DFT results

AlGa5N4As2 (P3m1, no. 156) by HSE06 hybrid DFT -> ΔH_f -0.27 eV atom⁻¹
Rb2PdF5 (P4/mmm), at 7.5 GPa by HSE12s -> mean density of states in a window of roughly ±0.2 eV centred on E_F 0.052 states/eV per atom
Ta2Pd3Ag (P4mm) by r2SCAN meta-GGA -> ΔH_f -0.22 eV atom⁻¹
Al5ScN6 (P3m1, no. 156) by r2SCAN meta-GGA -> minimum optical phonon frequency ω_min at the Γ point (imaginary modes negative) 85.96 cm^-1, lattice thermal conductivity at 300 K, averaged over x, y and z 105.4 W/m-K, lattice thermal conductivity perpendicular to the c axis at 300 K 139.9 W/m-K, direction-averaged lattice contribution to the thermal conductivity at 300 K with every element isotopically pure 105.5 W/m-K
FePt2Ni (P4/mmm), -2.25% uniaxial strain along [001], other dimensions held by DFT (PBEsol) -> net magnetic moment μ 1.17 μB/atom
Zn4BeSe2Te3 (Cm, no. 8), pressure: 2 GPa by HSE06 hybrid DFT -> calculated minimum direct band gap 2.235 eV
BaSrIn4S4Se4 (C222), at 4 GPa by PET-OMAD-S (machine-learned potential) (remark: without LO-TO splitting) -> highest optical phonon frequency at Γ 357 cm^-1
TiGeO4 (Pmma, no. 51), (2,2) superlattice by rigid-ion Morse (force field) -> volume per atom 10.8 Å3/atom